Computed values

compound & case & theory & remark & result \\
\hline
CH$_{3}$NH(a) → CH$_{3}$N(a) + H(a) on the Co(0001) facet & - & optB88-vdW//rev-vdW-DF2 & the same calculation in rev-vdW-DF2 missed its lab check & energy barrier for the surface reaction from the adsorbed initial state 0.62 eV \\
the reaction CH3NH2* → CH3* + NH2* on Si-terminated ZrSi2(021) (axes c < a < b) & - & rev-vdW-DF2 & this method missed its lab check & energy barrier for the surface reaction from the adsorbed initial state 1.47 eV; apparent activation barrier, referenced to the gas-phase reactant 0.39 eV \\
C6* chain formation from the C6* ring on iridium (211) & chain-C6: a chain of bare carbon atoms, ring-C6: a ring of bare carbon atoms & RPBE//rev-vdW-DF2 & - & energy barrier for the surface reaction from the adsorbed initial state 0.76 eV \\
the reaction CCHCHCHC* → CCHCHCC* + H* on Mo(110) & - & RPBE//rev-vdW-DF2 & - & energy barrier for the surface reaction from the adsorbed initial state 0.72 eV \\
dissociation step *CH$_{3}$C(O)NCH → *CH$_{3}$C(O)N + *CH on the (111) facet of Ni & - & RPBE//rev-vdW-DF2 & - & energy barrier for the surface reaction from the adsorbed initial state 1.11 eV \\
the reaction cyclo[CH2CH2CH2CH2CH2CH]* → cyclo[CH2CH2CH2CH2CHCH]* + H* on Ru(0001) & - & RPBE//rev-vdW-DF2 & - & energy barrier for the surface reaction from the adsorbed initial state 0.40 eV \\
SiI$_{3}$CH$_{3}$* dissociation to SiI$_{2}$CH$_{3}$* + I* over the hexagonal MoSi$_{2}$(10-11) surface with Si termination & - & optB88-vdW//rev-vdW-DF2 & the same calculation in rev-vdW-DF2 missed its lab check; the surface itself rearranges & energy barrier for the surface reaction from the adsorbed initial state 0.34 eV; apparent activation barrier, referenced to the gas-phase reactant -0.49 eV \\
surface reaction CNH$_{2}$* → CNH* + H* on the Si-terminated MnP-type RhSi(011) surface (axes b < a < c) & - & RPBE//rev-vdW-DF2 & - & energy barrier for the surface reaction from the adsorbed initial state 1.16 eV \\
the reaction cyclo[CCHCCHCH]* → CHCCHCHC* on N-terminated ε-TaN(10-11) & - & optB88-vdW//rev-vdW-DF2 & the same calculation in rev-vdW-DF2 missed its lab check & energy barrier for the surface reaction from the adsorbed initial state 1.10 eV \\
CH$_{2}$CCCHCHC(a) → CHCCCHCHC(a) + H(a) on the Rh(211) facet & - & rev-vdW-DF2 & this method missed its lab check & energy barrier for the surface reaction from the adsorbed initial state 0.67 eV \\
the reaction CH3C(CH3)O* → CH3CCH3* + O* on Si-terminated C49-TiSi2(021) (axes a < c < b) & - & optB88-vdW//rev-vdW-DF2 & the same calculation in rev-vdW-DF2 missed its lab check; the surface itself rearranges & energy barrier for the surface reaction from the adsorbed initial state 0.51 eV \\
reaction Hdmap* → dmap* + H* on Ni/Si-terminated NiSi(111) & Hdmap: 1-dimethylamino-2-propanol, dmap: 1-dimethylamino-2-propoxide & rev-vdW-DF2 & this method missed its lab check & energy barrier for the surface reaction from the adsorbed initial state 0.38 eV; apparent activation barrier, referenced to the gas-phase reactant -0.94 eV \\
loss of the F ligand from Al(CH$_{3}$CH(CH$_{2}$)CH$_{3}$)F* to form Al(CH$_{3}$CH(CH$_{2}$)CH$_{3}$)* and F* on Al-terminated gamma-TiAl(110) & - & RPBE//rev-vdW-DF2 & - & energy barrier for the surface reaction from the adsorbed initial state 0.32 eV \\
dissociation of adsorbed C$_{2}$H$_{2}$ into 2 adsorbed CH on W(110) & - & r2SCAN+rVV10//rev-vdW-DF2 & the same calculation in rev-vdW-DF2 missed its lab check & energy barrier for the surface reaction from the adsorbed initial state 1.09 eV; apparent activation barrier, referenced to the gas-phase reactant -3.92 eV \\
SiBr$_{3}$Cl* → SiBr$_{3}$* + Cl* on the Si-terminated Mo$_{3}$Si(110) surface & - & rev-vdW-DF2 & this method missed its lab check; DFT didn't follow the whole path & energy barrier for the surface reaction from the adsorbed initial state 0.19 eV; apparent activation barrier, referenced to the gas-phase reactant -0.44 eV \\
elementary step Mo(NH)(OH)Cl$_{2}$* → Mo(NH)(OH)Cl* + Cl* on β-Mo$_{2}$N(001) (Mo/N termination) & - & rev-vdW-DF2 & this method missed its lab check; the program warned about an electronic state & energy barrier for the surface reaction from the adsorbed initial state 0.72 eV \\